We ran r2SCAN+rVV10 on an isolated F adatom on single-layer hexagonal BN and found that its d_min(adatom–B) at the lowest-energy adsorption site is 1.43 angstrom, its had at the global-minimum site (zero at the clean surface's outermost atom) is 2.05 angstrom, its net atomic charge from Bader analysis at the most stable site is -0.84 e and its absolute Hirshfeld spin moment of the adatom at its most stable site is 0.04 μB.